* Ag2HgSnTe3S (Cm, #8), V_{Te}, 2a position (0.64, 0, 0.19), optimal growth conditions for forming this defect: r2SCAN+rVV10 with HSE06 band edges (remark: further charges may be stable) defect formation energy E^f for a mid-gap Fermi level 1.32 eV